{"formula": "GaAl5N6", "sg": "P31m", "case": "(10-10)-oriented surface, 4.7 Å thin film", "xc": "PBEsol", "ionization energy [eV]": 5.46}
{"formula": "TaNbN2", "sg": "Imm2", "xc": "PET-MAD-S 1.6 (machine-learned potential)", "volume [Å³/atom]": 10.8}
{"formula": "ZnMg4O5", "sg": "Immm", "case": "(0 0 1)-oriented surface, 7.4 Å thin film", "xc": "rigid-ion Morse (force field)", "surface energy [J/m2]": 2.04}
{"formula": "Pb4Sr6Ba6S3O", "sg": "Fmm2", "xc": "PBE", "density [g/cm³]": 4.944, "mean distance to the nearest neighbour [Å]": 3.042, "lattice constant a [Å]": 11.47, "lattice constant b [Å]": 11.69, "lattice constant c [Å]": 22.95, "mean distance from O to its 6 nearest neighbours [Å]": 2.732}
{"formula": "LiBC5", "sg": "Amm2", "case": "(0 1 0)-oriented surface, 3.8 Å thin film", "xc": "PBEsol+D3(BJ)", "work function [eV]": 5.43}
{"formula": "C49 TiSi2", "sg": "Cmcm", "case": "(001) surface, 5.4 Å film", "xc": "LDA", "remark": "doubtful: it includes the strain energy of another functional's geometry", "surface energy [J/m2]": 2.06}
{"formula": "RbCsFCl", "sg": "P4mm", "xc": "SevenNet-l3i5+D3(BJ) (machine-learned potential)", "volume [Å³/atom]": 33.9}
{"formula": "α-Co2Si", "xc": "PBEsol", "density of states within about 0.4 eV of the Fermi level [states/eV per atom]": 0.993, "spin polarisation near the Fermi level [%]": -3.98, "largest spin moment on one atom [μB]": 0.299}
{"formula": "SbAsI6", "sg": "R3", "xc": "PBE+D3(BJ)", "calculated band gap [eV]": 1.88}
{"formula": "SnHfS4", "sg": "Imma", "case": "(1 1 0)-oriented surface, 10.2 Å thin film", "xc": "r2SCAN", "electron affinity [eV]": 5.05}
{"formula": "Al3InAs4", "sg": "Cm", "case": "(0 1 0)-oriented surface, 8.2 Å thin film", "xc": "HSE06@PBE", "ionization energy [eV]": 5.65}
{"formula": "W2S3Se", "sg": "Pm", "case": "sheet, 2 layers", "xc": "rev-vdW-DF2", "remark": "doubtful", "ionization energy [eV]": 5.42}
{"formula": "Bi2Cs", "sg": "Fd-3m", "case": "germanium on the bismuth site, site fraction 1/16", "xc": "PBEsol", "density of states within about 0.4 eV of the Fermi level [states/eV per atom]": 0.474}
{"formula": "Ti2Sn", "sg": "P63/mmc", "xc": "PBE", "remark": "doubtful", "density of states within about 0.2 eV of the Fermi level [states/eV per atom]": 0.586}
{"formula": "Ge2PBr", "sg": "Pmn21", "xc": "HSE06@PBE", "calculated band gap [eV]": 1.52}
{"formula": "AlPd5I2", "case": "bromine on the iodine site in a sheet, site fraction 1/8", "xc": "PBEsol", "lattice constant a [Å]": 4.013, "height between the outermost atoms [Å]": 7.167, "mean distance from the doped site to its 4 nearest neighbours [Å]": 2.628, "change in area per atom [%]": -0.640}
{"formula": "Si2GeC", "sg": "P-4m2", "xc": "PET-OMat-S (machine-learned potential)", "volume [Å³/atom]": 15.3}
{"formula": "cubic Laves phase Pt2Ca", "xc": "r2SCAN+rVV10", "density of states within about 0.4 eV of the Fermi level [states/eV per atom]": 0.570}
{"formula": "Au", "case": "(0 0 1)-oriented surface, 10.2 Å thin film", "xc": "PBEsol", "mean distance to the nearest neighbour [Å]": 2.864, "distance between the film's outermost nuclei [Å]": 8.082, "shortest distance between two atoms [Å]": 2.858}
{"formula": "Zn3SSeTe", "sg": "P3m1", "case": "neutral vacant zinc site (next to 1 S and 3 Se), 36-atom simulation cell, with respect to the elemental phases", "xc": "PBE", "remark": "doubtful: it includes the strain energy of another functional's geometry", "defect formation energy [eV]": 2.71}
{"formula": "FeB-type HfSi", "case": "(1 0 0)-oriented surface, 3.4 Å thin film", "xc": "WC", "remark": "doubtful: it includes the strain energy of another functional's geometry", "surface energy [J/m2]": 2.60}
{"formula": "Ta2O5", "sg": "Cmmm", "case": "(010) surface, 13.0 Å film", "xc": "r2SCAN", "mean distance to the nearest neighbour [Å]": 1.931, "distance between the film's outermost nuclei [Å]": 11.03, "shortest distance between two atoms [Å]": 1.882}
{"formula": "AlGa2P2Sb", "sg": "P3m1", "xc": "PBEsol", "remark": "doubtful", "shear modulus (Hill average) [GPa]": 35.47, "Young's modulus (Hill average) [GPa]": 91.20, "elastic constant C11 [GPa]": 120.6, "elastic constant C12 [GPa]": 55.44, "elastic constant C13 [GPa]": 35.50, "elastic constant C33 [GPa]": 144.0}
{"formula": "Ni2Pt2Co3", "sg": "I4/mmm", "xc": "PBE", "density of states within about 0.4 eV of the Fermi level [states/eV per atom]": 1.294, "spin polarisation near the Fermi level [%]": -59.84, "largest spin moment on one atom [μB]": 1.794}